Simulation summary

crystal & space group & theory & remark & ω$_{max}$(Γ) [cm^-1] \\
\hline
TaVMo & P4/nmm & MACE-MPA-0 (machine-learned potential) & without LO-TO splitting & 277 \\